Calculated properties

Nb5 Se4(110) surface (I4/m, No. 87), 20.9 Å film by DFT-PBEsol → density of states N(E) averaged over approximately EF ± 0.2 eV 0.525 states/eV per atom
N3 Y4(11-20) surface (R-3m, No. 166), 6.9 Å film by DFT-HSE06 → density of states N(E) averaged over approximately EF ± 0.2 eV 0.615 states/eV per atom
D019 WIr3(10-11) surface (P63/mmc, No. 194), 12.9 Å film by DFT (LDA) → density of states N(E) averaged over approximately EF ± 0.2 eV 0.807 states/eV per atom
Mo1 Pd3(11-20) surface (R-3m, No. 166), 5.5 Å film by DFT-HSE06 → density of states N(E) averaged over approximately EF ± 0.2 eV 0.447 states/eV per atom
Co1 Si1 V1(11-20) surface (P63mc, No. 186), 7.7 Å film by rVV10 → density of states N(E) averaged over approximately EF ± 0.2 eV 1.073 states/eV per atom
CaTl3 (Pm-3m), (111) surface, 11.0 Å film by DFT-PBEsol (remark: doubtful) → density of states N(E) averaged over approximately EF ± 0.2 eV 0.729 states/eV per atom
Ag2 Pt1(001) surface (P2/m, No. 10), 12.3 Å film by DFT-HSE06 → density of states N(E) averaged over approximately EF ± 0.2 eV 0.269 states/eV per atom
SrZnGa2Sn (Imm2), (100) surface, 4.5 Å film by DFT-PBEsol (remark: doubtful) → density of states N(E) averaged over approximately EF ± 0.2 eV 0.560 states/eV per atom
Ba2 Na1 O6 Ru1, (110)-oriented film, about 12 Å thick by DFT-PBEsol → density of states N(E) averaged over approximately EF ± 0.2 eV 0.528 states/eV per atom, spin polarization near EF 56.99 %, maximum site-projected spin moment 0.482 μ_B
Nb2V3Al (P63/mmc), (10-10) surface, 12.7 Å film by DFT-PBEsol → density of states N(E) averaged over approximately EF ± 0.2 eV 1.151 states/eV per atom
La4InGa3 (R-3m), (11-20) surface, 5.3 Å film by DFT-r2SCAN (remark: doubtful: the cells may differ in a second way, such as a distortion that only some of them made, so their differences needn't come from the stated change) → density of states N(E) averaged over approximately EF ± 0.2 eV 0.846 states/eV per atom
Ti3RhPt2 (P4/mmm) by r2SCAN+SOC → density of states N(E) averaged over approximately EF ± 0.2 eV 1.073 states/eV per atom